Computed values

thermal atomic layer deposition of Mo on Mo(321) from MoO₂I₂ and H₂, with MoO₂I₂ dosed first, doses: 10 Pa for 2 s then 100 Pa for 10 s, with 5 s purges; a mean-field microkinetic model on optB88-vdW//rev-vdW-DF2 (worse than guessing on published processes) (remark: this model missed its lab check; every site acts as a step edge in the model; saturation is unsure, as dense layers rebuild the surface; no growth of Mo, with solid MoO2 favoured; that may be false, as this functional puts deposition too far uphill); net Mo gain per ALD cycle at a substrate temperature of 100 °C: 0.00 atoms/nm²; net Mo gain per ALD cycle at a substrate temperature of 400 °C: 0.026 atoms/nm²
MoF₆/SiH₃N(CH₃)₂ thermal ALD of MoSi₂ (MoF₆ dosed first) on Si-terminated t-MoSi₂(112) (t = tetragonal), doses: 10 Pa for 2 s then 100 Pa for 10 s, with 5 s purges; a mean-field microkinetic model on optB88-vdW//rev-vdW-DF2 (worse than guessing on published processes) (remark: this model missed its lab check; some by-products' volatility is assumed; saturation is unsure, as dense layers rebuild the surface; self-limited growth, with solid C favoured; the amount may depend on the film's assumed reach); net Mo gain per ALD cycle at a substrate temperature of 400 °C: 5.8 atoms/nm²; net Si gain per ALD cycle at a substrate temperature of 400 °C: 12 atoms/nm²
thermal atomic layer deposition of Mo₃Si from MoO₂Br₂ followed by SiH₄ on the Si-terminated Mo₃Si(110) surface, doses: 10 Pa for 2 s then 100 Pa for 10 s, with 5 s purges; a mean-field microkinetic model on r²SCAN+rVV10//rev-vdW-DF2 (worse than guessing on published processes) (remark: this model missed its lab check; some by-products' volatility is assumed; saturation is unsure, as dense layers rebuild the surface; no growth of Mo3Si, with solid SiO2 favoured; that may be false, as this functional puts deposition too far uphill); net Mo gain per ALD cycle at a substrate temperature of 200 °C: 0.00 atoms/nm²; net Si gain per ALD cycle at a substrate temperature of 200 °C: 0.00 atoms/nm²; net Mo gain per ALD cycle at a substrate temperature of 300 °C: 0.00 atoms/nm²; net Si gain per ALD cycle at a substrate temperature of 300 °C: 0.00 atoms/nm²; net Mo gain per ALD cycle at a substrate temperature of 400 °C: 0.00 atoms/nm²; net Si gain per ALD cycle at a substrate temperature of 400 °C: 0.00 atoms/nm²